{"formula": "monoclinic Rb4MgCdPb2", "sg": "#12", "xc": "r2SCAN", "energy offset between the first and second valence bands [eV]": 0.26}
{"formula": "triclinic C6H14Cl2FeNO5", "sg": "#2", "xc": "r2SCAN+rVV10 shifted to the HSE06 gap", "refractive index at 589 nm in a direction 40° from the a axis": 1.63, "refractive index at 589 nm in a direction 40° from the b axis": 1.67, "refractive index at 589 nm at 32° to the c axis": 1.69}